DFT results

r2SCAN+rVV10 run on NH2 on pristine rutile-type TiO2(110), coverage 0.87 × 10¹⁴ cm⁻², molecular state finished: E_def,surf = 0.20 eV, E(adsorbate in adsorbed geometry) − E(relaxed free adsorbate) = 0.05 eV, ΔE_int of the deformed adsorbate and slab = -1.51 eV, non-local dispersion part of the adsorption energy = -0.15 eV, zero-point energy change upon adsorption (ΔZPE) = 0.12 eV, harmonic wavenumber of the highest-frequency adsorbate mode = 3527 cm-1
r2SCAN+rVV10 run on ClF3 adsorbed on freestanding graphene, coverage 0.77 × 10¹⁴ cm⁻², molecular state finished: E_def,surf = 0.00 eV, E(adsorbate in adsorbed geometry) − E(relaxed free adsorbate) = 0.04 eV, ΔE_int of the deformed adsorbate and slab = -0.43 eV, non-local dispersion part of the adsorption energy = -0.17 eV, zero-point energy change upon adsorption (ΔZPE) = 0.00 eV, harmonic wavenumber of the highest-frequency adsorbate mode = 645 cm-1
r2SCAN+rVV10 run on N/GaN(0001) (top Ga atoms 3/4 OH, 1/4 H2O), adsorbate surface density 0.95 × 10¹⁸ m⁻² (remark: the slab has an unscreened polarization field; the surface is metastable, as it has a lower form; at best metastable, as a reacted form is lower in r2SCAN+rVV10; a bond of the surface opens) finished: E_def,surf = 3.52 eV, ΔE_int of the deformed adsorbate and slab = -4.59 eV, non-local dispersion part of the adsorption energy = -0.12 eV, zero-point energy change upon adsorption (ΔZPE) = 0.12 eV, harmonic wavenumber of the highest-frequency adsorbate mode = 1200 cm-1
r2SCAN+rVV10 run on Al(CH3)2Cl on mono-H-terminated Ge(100)-2×1 (one H per dimer atom), coverage 0.78 × 10¹⁴ cm⁻², molecular state finished: E_def,surf = 0.07 eV, E(adsorbate in adsorbed geometry) − E(relaxed free adsorbate) = 0.11 eV, ΔE_int of the deformed adsorbate and slab = -0.86 eV, non-local dispersion part of the adsorption energy = -0.32 eV
r2SCAN+rVV10 run on BH3 adsorbed on Si(100)-(2×1), with one OH and one H on each dimer, and every OH on the same side of the row, coverage 0.85 per nm², intact finished: E_def,surf = 0.13 eV, E(adsorbate in adsorbed geometry) − E(relaxed free adsorbate) = 0.59 eV, ΔE_int of the deformed adsorbate and slab = -1.89 eV, non-local dispersion part of the adsorption energy = -0.12 eV, zero-point energy change upon adsorption (ΔZPE) = 0.14 eV, harmonic wavenumber of the highest-frequency adsorbate mode = 2547 cm-1
r2SCAN+rVV10 run on AlCl3 adsorbed on amorphous Si3N4 with 4.3 F and 4.3 NH per nm², coverage 0.86 per nm², intact (remark: one small patch, and a learned potential made the glass; the surface is metastable, as it has a lower form) finished: E_def,surf = 0.44 eV, E(adsorbate in adsorbed geometry) − E(relaxed free adsorbate) = 0.45 eV, ΔE_int of the deformed adsorbate and slab = -2.64 eV, non-local dispersion part of the adsorption energy = -0.33 eV, zero-point energy change upon adsorption (ΔZPE) = 0.03 eV, harmonic wavenumber of the highest-frequency adsorbate mode = 561 cm-1
r2SCAN+rVV10 run on PH3/β-Mo2N(001) (clean surface), coverage 0.69 × 10¹⁴ cm⁻², molecular state (remark: the surface is metastable, as it has a lower form; at best metastable, as a reacted form is lower in r2SCAN+rVV10) finished: E_def,surf = 0.10 eV, E(adsorbate in adsorbed geometry) − E(relaxed free adsorbate) = 0.03 eV, ΔE_int of the deformed adsorbate and slab = -1.42 eV, non-local dispersion part of the adsorption energy = -0.23 eV, zero-point energy change upon adsorption (ΔZPE) = 0.08 eV, harmonic wavenumber of the highest-frequency adsorbate mode = 2416 cm-1
r2SCAN+rVV10 run on benzaldehyde adsorbed on bare RuO2(110), coverage 0.85 × 10¹⁴ cm⁻², molecular state (remark: the slab's magnetism is unchecked; the slab's magnetism is probably much exaggerated) finished: E_def,surf = 0.13 eV, E(adsorbate in adsorbed geometry) − E(relaxed free adsorbate) = 0.13 eV, ΔE_int of the deformed adsorbate and slab = -2.23 eV, non-local dispersion part of the adsorption energy = -0.65 eV
r2SCAN+rVV10 run on Cl2 adsorbed at the hydroxylated (111) facet of bixbyite-structured Y2O3 bearing 3.1 bridging OH groups per nm², coverage 0.52 × 10¹⁴ cm⁻², molecular state (remark: partly dissociated, with a bond stretched by over 18%) finished: E_def,surf = 0.68 eV, E(adsorbate in adsorbed geometry) − E(relaxed free adsorbate) = 0.95 eV, ΔE_int of the deformed adsorbate and slab = -2.99 eV, non-local dispersion part of the adsorption energy = -0.22 eV, zero-point energy change upon adsorption (ΔZPE) = 0.03 eV, harmonic wavenumber of the highest-frequency adsorbate mode = 364 cm-1
r2SCAN+rVV10 run on CH2/α-quartz SiO2(0001), geminal silanol density 9.7 nm⁻², coverage 0.70 × 10¹⁴ cm⁻², molecular state (remark: at best metastable, as a reacted form is lower in r2SCAN+rVV10) finished: E_def,surf = 2.22 eV, E(adsorbate in adsorbed geometry) − E(relaxed free adsorbate) = 0.27 eV, ΔE_int of the deformed adsorbate and slab = -3.27 eV, non-local dispersion part of the adsorption energy = -0.16 eV, zero-point energy change upon adsorption (ΔZPE) = 0.29 eV, harmonic wavenumber of the highest-frequency adsorbate mode = 3178 cm-1
r2SCAN+rVV10 run on CrO2Cl2 adsorbate on the clean (111) surface of copper, coverage 1.14 × 10¹⁴ cm⁻², molecular state finished: E_def,surf = 0.14 eV, E(adsorbate in adsorbed geometry) − E(relaxed free adsorbate) = 1.98 eV, ΔE_int of the deformed adsorbate and slab = -5.06 eV, non-local dispersion part of the adsorption energy = -0.51 eV, zero-point energy change upon adsorption (ΔZPE) = -0.03 eV, harmonic wavenumber of the highest-frequency adsorbate mode = 1059 cm-1
r2SCAN+rVV10 run on WF6 on (2×1) Si0.5Ge0.5(100) with the dimer dangling bonds saturated by hydrogen, one H per dimer atom, coverage 0.82 × 10¹⁴ cm⁻², molecular state (remark: the gap nearly closes, so it's sensitive to the cell and method; one random arrangement of the alloy) finished: E_def,surf = 0.00 eV, E(adsorbate in adsorbed geometry) − E(relaxed free adsorbate) = 0.00 eV, ΔE_int of the deformed adsorbate and slab = -0.35 eV, non-local dispersion part of the adsorption energy = -0.24 eV